Computed values

Crystal  Symmetry  Method  Volume [Å³/atom]
Pb4Se3Te  C2/m  HSEsol  29.5
Hf₂SiP₃  P4̄m2  rev-vdW-DF2  16.5